RbCuFeF7 (rubidium copper iron fluoride) (Pc, #7), element: Cu by PBEsol+U+V => mean U by linear response 8.47 eV, mean V to the ligands by linear response 1.44 eV, d share of the valence-band top by PBEsol+U+V 20 %
Rb2MnPdCl6 (rubidium manganese palladium chloride) (P4/mmm, #123), element: Pd by PBEsol+U+V => mean U by linear response 5.87 eV, mean V to the ligands by linear response 0.76 eV, d share of the valence-band top by PBEsol+U+V 16 %
Ca4FeO5 (calcium iron oxide) (C2/m, #12), element: Fe by PBEsol+U+V => mean U by linear response 6.58 eV, mean V to the ligands by linear response 0.71 eV, d share of the valence-band top by PBEsol+U+V 18 %
Fe2VS4 (iron vanadium sulfide) (Cc, #9), element: Fe by PBEsol+U+V => mean U by linear response 6.11 eV, mean V to the ligands by linear response 0.48 eV, d share of the valence-band top by PBEsol+U+V 20 %
Fe3TiO6 (P1), element: Fe by PBEsol+U+V => mean U by linear response 6.59 eV, mean V to the ligands by linear response 1.01 eV, d share of the valence-band top by PBEsol+U+V 29 %
LaAc3Fe4O12 (lanthanum actinium iron oxide) (Pm, #6), element: Fe by PBEsol+U+V => mean U by linear response 6.17 eV, mean V to the ligands by linear response 0.87 eV, d share of the valence-band top by PBEsol+U+V 11 %
Sr2CrVO6 (Fm-3m), element: Cr by PBEsol+U+V => mean U by linear response 6.81 eV, mean V to the ligands by linear response 1.48 eV, d share of the valence-band top by PBEsol+U+V 8 %
K2CoFeO4 (potassium cobalt iron oxide) (I-4, #82), element: Co by PBEsol+U+V => mean U by linear response 7.09 eV, mean V to the ligands by linear response 1.60 eV, d share of the valence-band top by PBEsol+U+V 19 %
Sr2CoO4 (strontium cobalt oxide) (Ama2, #40), element: Co by PBEsol+U+V => mean U by linear response 6.80 eV, mean V to the ligands by linear response 1.82 eV, d share of the valence-band top by PBEsol+U+V 10 %
MnOF (P41212), element: Mn by PBEsol+U+V => mean U by linear response 7.50 eV, mean V to the ligands by linear response 1.29 eV, d share of the valence-band top by PBEsol+U+V 8 %
Li2CoTcO4 (lithium cobalt technetium oxide) (C2, #5), element: Tc by PBEsol+U+V => mean U by linear response 4.43 eV, mean V to the ligands by linear response 0.87 eV, d share of the valence-band top by PBEsol+U+V 25 %
cobalt tetrafluoride (CoF4) (P2_1/c, #14), element: Co by PBEsol+U+V => mean U by linear response 7.44 eV, mean V to the ligands by linear response 1.33 eV, d share of the valence-band top by PBEsol+U+V 16 %